Cl2I3Nb [Imm2]
functional: r2SCAN+rVV10, at 0 K, by one route
P_sp: 26.7 μC/cm²

CaCl2 [Pca21]
functional: r2SCAN, at 0 K, by one route
P_sp: 13.8 μC/cm²

AgF6FeLi2 [R3]
functional: r2SCAN+U, at 0 K, by one route
P_sp: 36.9 μC/cm²

Br4KNbO [C2]
functional: r2SCAN+rVV10, at 0 K, by one route
P_sp: 18.7 μC/cm²